Computed values

According to DFT (r2SCAN), a neutral O interstitial in Ca2Ag3Ga4Al [P-4m2] (30-atom cell) has a maximum host-atom displacement of 0.345 Å.

According to r2SCAN+rVV10, the neutral W self-interstitial in WMo3S2Te6 [Imm2, #44] (simulation box of 24 atoms) (remark: doubtful: the cells may differ in a second way, such as a distortion that only some of them made, so their differences needn't come from the stated change) has a maximum host-atom displacement of 1.259 Å.

At the DFT (r2SCAN) level, a neutral Y interstitial in Y8Ge3PS4 [R-3m] (32-atom cell) shows a maximum host-atom displacement of 0.465 Å.

According to DFT (r2SCAN), the neutral Hf self-interstitial in TlCuHfSe3 [Cmcm, #63] (simulation box of 36 atoms) has a maximum host-atom displacement of 1.208 Å.

According to DFT (r2SCAN), neutral interstitial N in La2PtAl3 [R-3m, #166] (simulation box of 24 atoms) has a maximum host-atom displacement of 0.230 Å.

According to DFT (r2SCAN), neutral interstitial B in Ru2Co3Ni [Pm, #6] (simulation box of 36 atoms) has a maximum host-atom displacement of 0.172 Å.

At the DFT (r2SCAN) level, the neutral N self-interstitial in Hf2MoN3 [P-6m2, #187] (simulation box of 48 atoms) shows a maximum host-atom displacement of 0.634 Å.

At the DFT (r2SCAN) level, neutral interstitial C in Mo6CoPt [P4/mmm, #123] (simulation box of 32 atoms) shows a maximum host-atom displacement of 0.149 Å.

According to DFT (r2SCAN), a neutral Zr monovacancy (17-fold site) in Zr5CSb3 [P63/mcm, #193] (simulation box of 36 atoms) has a maximum host-atom displacement of 0.157 Å.

At the DFT (r2SCAN) level, a neutral Zn interstitial in HgZn4S5 [I-4] (40-atom cell) shows a maximum host-atom displacement of 1.105 Å.

According to DFT (r2SCAN), the neutral La self-interstitial in CaLaNi4Ge2 [P-6m2, #187] (simulation box of 32 atoms) has a maximum host-atom displacement of 2.453 Å.

At the DFT (r2SCAN) level, neutral interstitial Cu in Y4Sc3InN8 [R3m, #160] (simulation box of 48 atoms) shows a maximum host-atom displacement of 0.349 Å.